Computed values

At the MACE-MPA-0 (machine-learned potential) level, Sr2HfPbO6 [C2/m] shows a bulk modulus of 142 GPa.

According to PBE+D3, In3AlN4 [Pm] (+1.5% equibiaxial strain in (100)) has an electron effective mass of 0.08 m_e.